Formula & Symmetry & Case & Method & Remark & Result \\
\hline
Sc₂PdCu & P4/mmm, no. 123 & (1 1 0) surface plane, 4.6 Å thick film & r²SCAN & - & density of states N(E) averaged over approximately EF ± 0.2 eV 0.829 states/eV per atom \\
La₄CoBi₂ & I4/mmm, no. 139 & (1 0 0) surface plane, 5.0 Å thick film & SOGGA & - & density of states N(E) averaged over approximately EF ± 0.2 eV 1.051 states/eV per atom \\
V₂WSi₆ & C222, no. 21 & - & optB86b-vdW & - & density of states N(E) averaged over approximately EF ± 0.2 eV 0.463 states/eV per atom \\
Sr₈Ca & I4/mmm, no. 139 & (1 0 1) surface plane, 10.6 Å thick film & GGA-PBEsol & - & density of states N(E) averaged over approximately EF ± 0.2 eV 1.454 states/eV per atom \\
Ir₃RhAl₄ & I4/mmm, no. 139 & (1 0 0) surface plane, 6.3 Å thick film & r²SCAN & - & density of states N(E) averaged over approximately EF ± 0.2 eV 0.488 states/eV per atom \\
CrAl₄ & I4/m, no. 87 & - & DFT-LDA & - & density of states N(E) averaged over approximately EF ± 0.2 eV 0.561 states/eV per atom; spin polarisation in the vicinity of the Fermi level -6.80 %; largest on-site spin moment 0.310 μB \\
Rb₂TiF₅ & Immm, no. 71 & (0 1 0) surface plane, 9.5 Å thick film & r²SCAN & - & density of states N(E) averaged over approximately EF ± 0.2 eV 0.162 states/eV per atom; spin polarisation in the vicinity of the Fermi level 99.94 %; largest on-site spin moment 0.962 μB \\
RhPtNiAl₃ & P4mm, no. 99 & (1 1 0) surface plane, 6.2 Å thick film & r²SCAN & - & density of states N(E) averaged over approximately EF ± 0.2 eV 0.451 states/eV per atom \\
Y₂ScIn₂ & P4/mbm, no. 127 & (1 0 0) surface plane, 11.7 Å thick film & BEEF-vdW & - & density of states N(E) averaged over approximately EF ± 0.2 eV 1.198 states/eV per atom \\
BaRh₂In₅ & Immm, no. 71 & (0 1 0) surface plane, 19.5 Å thick film & DFT-LDA & - & density of states N(E) averaged over approximately EF ± 0.2 eV 0.544 states/eV per atom \\
Hf2NbMoC4 & R3m & (11-20) surface, 4.8 Å film & r²SCAN & - & density of states N(E) averaged over approximately EF ± 0.2 eV 0.396 states/eV per atom \\
MoRh₃Al₂ & P4/mmm, no. 123 & (1 1 0) surface plane, 4.0 Å thick film & vdW-DF-cx & doubtful & density of states N(E) averaged over approximately EF ± 0.2 eV 1.019 states/eV per atom \\
Ta₄Mo & - & (100) film, approximately 11 Å thick, {210} in cubic notation & HSE & - & density of states N(E) averaged over approximately EF ± 0.2 eV 0.786 states/eV per atom \\
Hf2TiSe4Te2 & C2/m & sheet, 2 layers & rev-vdW-DF2 & - & density of states N(E) averaged over approximately EF ± 0.2 eV 0.261 states/eV per atom \\
TaW₂MoN₄ & P6̄m2, no. 187 & (112̄0) surface plane, 5.7 Å thick film & HSEsol+SOC & - & density of states N(E) averaged over approximately EF ± 0.2 eV 0.265 states/eV per atom \\
tricopper germanide (Cu₃Ge) & Pm3̄m, no. 221 & (1 1 1) surface plane, 14.8 Å thick film & r²SCAN+SOC & - & density of states N(E) averaged over approximately EF ± 0.2 eV 0.312 states/eV per atom \\
La₂IrPd & Amm2, no. 38 & (0 1 0) surface plane, 7.9 Å thick film & r²SCAN & - & density of states N(E) averaged over approximately EF ± 0.2 eV 0.735 states/eV per atom \\
TiTa₂Ge₂ & P4/mbm, no. 127 & - & GGA-PBEsol & - & density of states N(E) averaged over approximately EF ± 0.2 eV 0.340 states/eV per atom; G_Hill 110.5 GPa; Hill-averaged Young's modulus 277.6 GPa; single-crystal elastic constant C11 316.1 GPa; single-crystal elastic constant C12 116.0 GPa; single-crystal elastic constant C13 134.7 GPa \\
NbW₅Mo₄ & P4/mmm, no. 123 & (1 1 0) surface plane, 6.7 Å thick film & GGA-PBEsol & - & density of states N(E) averaged over approximately EF ± 0.2 eV 0.993 states/eV per atom \\
MoVTe₄ & Cm, no. 8 & - & r²SCAN+D3(BJ) & - & density of states N(E) averaged over approximately EF ± 0.2 eV 0.418 states/eV per atom \\
nickel disulphide (NiS₂) & Pnnm, no. 58 & - & DFT-LDA & - & density of states N(E) averaged over approximately EF ± 0.2 eV 0.743 states/eV per atom \\
VPd₂ & Immm, no. 71 & - & GGA-PBEsol & - & density of states N(E) averaged over approximately EF ± 0.2 eV 0.814 states/eV per atom; Fermi-surface average of vF 4.071 10⁵ m/s \\
Au4InSn2 & Pbam & (010) surface, 15.6 Å film & HSE & - & density of states N(E) averaged over approximately EF ± 0.2 eV 0.281 states/eV per atom \\
rutile vanadium(IV) oxide & P4₂/mnm, no. 136 & (1 0 1) surface plane, 7.2 Å thick film & WC & - & density of states N(E) averaged over approximately EF ± 0.2 eV 0.254 states/eV per atom; spin polarisation in the vicinity of the Fermi level 95.72 %; largest on-site spin moment 1.633 μB \\
ScPtGe & Pnma & (001) surface, 14.8 Å film & r²SCAN-L & doubtful & density of states N(E) averaged over approximately EF ± 0.2 eV 0.496 states/eV per atom \\
MnFe₂Ni & P3m1, no. 156 & (112̄0) surface plane, 6.1 Å thick film & r²SCAN & - & density of states N(E) averaged over approximately EF ± 0.2 eV 0.708 states/eV per atom; spin polarisation in the vicinity of the Fermi level -58.62 %; largest on-site spin moment 4.202 μB \\
Ti₂CuAl & P2₁/m, no. 11 & (0 0 1) surface plane, 7.5 Å thick film & r²SCAN & - & density of states N(E) averaged over approximately EF ± 0.2 eV 1.589 states/eV per atom \\
LuPb₂ & I4/mmm, no. 139 & (0 0 1) surface plane, 11.0 Å thick film & r²SCAN & doubtful & density of states N(E) averaged over approximately EF ± 0.2 eV 0.586 states/eV per atom \\
Ta₁₀W & C2/m, no. 12 & (0 0 1) surface plane, 6.2 Å thick film & GGA-PBEsol & - & density of states N(E) averaged over approximately EF ± 0.2 eV 1.137 states/eV per atom \\
Ru3CoNiAl5 & P4mm & - & r²SCAN & - & density of states N(E) averaged over approximately EF ± 0.2 eV 0.510 states/eV per atom \\
Hf₄Se & I4̄2d, no. 122 & (1 0 0) surface plane, 4.1 Å thick film & r²SCAN & - & density of states N(E) averaged over approximately EF ± 0.2 eV 0.930 states/eV per atom \\
Ti₂AlC & R3m, no. 160 & (112̄0) surface plane, 6.1 Å thick film & r²SCAN & - & density of states N(E) averaged over approximately EF ± 0.2 eV 0.782 states/eV per atom \\